Simulation summary

formula  space group  theory  average volume per atom [Å^3/atom]
HfAgNiCu  Pmmm  LDA  14.2